Computed values

1. graphite (C) in #194, point defect Al_{C} (site 1 of 2), site fraction 1/48: HSE06 (remark: doubtful: it includes the strain energy of another functional's geometry) substitution energy 7.6 eV
2. rhombohedral YScCS in #160, point defect Pb_{Y}, site fraction 1/13: r²SCAN substitution energy 4.6 eV
3. triclinic LiCl2 in #2, point defect Mg_{Li}, site fraction 1/8: r²SCAN (remark: doubtful: it includes the strain energy of another functional's geometry) substitution energy -1.1 eV
4. monoclinic Ag2HgSnS2Te2 in #5, point defect Bi_{S}, site fraction 1/8: LDA (remark: doubtful: it includes the strain energy of another functional's geometry) substitution energy 1.3 eV
5. 1T-PtSe2 in #164, point defect Bi_{Pt}, site fraction 1/9: optB88-vdW (remark: doubtful: it includes the strain energy of another functional's geometry) substitution energy 0.8 eV
6. triclinic CaAl3Ge in #1, point defect Y_{Ca}, site fraction 1/5: PBEsol substitution energy -0.2 eV
7. hexagonal Pt2B in #194, point defect Ru_{Pt}, site fraction 1/16: PET-OMat-S (machine-learned potential) substitution energy 0.4 eV
8. monoclinic WAlO4 in #12, point defect Ir_{W}, site fraction 1/6: r²SCAN substitution energy 4.5 eV